Simulation summary

| crystal | space group | system | method | remark | result |
|---|---|---|---|---|---|
| LaVO4 | I41/a | at 1.5 GPa | DFT (r2SCAN) | - | static dielectric constant κ 17.3 |
| Fe2Pd | Fd-3m | - | hybrid DFT (HSE06) | doubtful | softest optical mode frequency at q = 0 (negative if unstable) 85.97 cm-1 |